r2SCAN+U+rVV10 gives rhombohedral RbMnCl4 (space group R-3) a bulk elastic modulus of 19 GPa.
PBE gives rhombohedral TiWC2 (space group R-3m) a bulk elastic modulus of 310 GPa.